Computed values

At the r2SCAN level, rhombohedral ordered Si0.5Ge0.5 (R-3m) shows a lowest zone-centre optic mode frequency (negative when imaginary) of 60.29 cm⁻¹. At the r2SCAN level, orthorhombic intermetallic Zr2Fe2Al (Immm) (uniaxial [100] strain of -3%) shows a lowest zone-centre optic mode frequency (negative when imaginary) of 131.1 cm⁻¹. According to WC, trigonal Cu2NbAs2 (copper niobium arsenide) (P-3m1) has a lowest zone-centre optic mode frequency (negative when imaginary) of 101.6 cm⁻¹. At the r2SCAN level, rhombohedral Na2PbCdCl6 (sodium lead cadmium chloride) (R3) (uniaxial [1-100] strain of +1.5%) shows a lowest zone-centre optic mode frequency (negative when imaginary) of 60.75 cm⁻¹, a mean high-frequency relative permittivity of 3.198 and a directionally averaged long-wavelength refractive index of 1.788. At the rVV10 level, ReMoS3Te (P3m1) shows a lowest zone-centre optic mode frequency (negative when imaginary) of 23.09 cm⁻¹. According to PBEsol, cubic RhAsS (P213) has a lowest zone-centre optic mode frequency (negative when imaginary) of 142.1 cm⁻¹, a mean high-frequency relative permittivity of 18.83, a directionally averaged long-wavelength refractive index of 4.339 and a double refraction (n_e − n_o) of 0.000. At the r2SCAN level, MgHfAg4 (Cmmm) (at 6 GPa) shows a lowest zone-centre optic mode frequency (negative when imaginary) of 30.21 cm⁻¹. According to r2SCAN+D3(BJ), SnPtS2Se2 (C2/m) (-1.6% uniaxial strain along [001]) has a lowest zone-centre optic mode frequency (negative when imaginary) of 87.43 cm⁻¹. According to PET-MAD-S 1.6 (machine-learned potential), Ga5P3As2 (R3m) has a lowest zone-centre optic mode frequency (negative when imaginary) of 48.07 cm⁻¹, an isotropic average of the lattice thermal conductivity tensor at room temperature of 34.02 W/m-K, a lattice thermal conductivity perpendicular to the c axis at room temperature of 37.68 W/m-K and a mean κ_lat of the monoisotopic crystal at room temperature of 34.94 W/m-K. At the PET-OMAD-S (machine-learned potential) level, LaInS2 (R-3m) shows a lowest zone-centre optic mode frequency (negative when imaginary) of 48.12 cm⁻¹. According to PBEsol, tetragonal PbPtO4 (lead platinum oxide) (I41md) has a lowest zone-centre optic mode frequency (negative when imaginary) of -124.7 cm⁻¹. At the PET-OMAD-S+D3(BJ) (machine-learned potential) level, rhombohedral ordered Ga0.2Al0.8Sb (R3m) shows a lowest zone-centre optic mode frequency (negative when imaginary) of 34.83 cm⁻¹, an isotropic average of the lattice thermal conductivity tensor at room temperature of 28.78 W/m-K, a lattice thermal conductivity perpendicular to the c axis at room temperature of 31.14 W/m-K, a c-axis lattice thermal conductivity at room temperature of 24.06 W/m-K and a mean κ_lat of the monoisotopic crystal at room temperature of 29.30 W/m-K.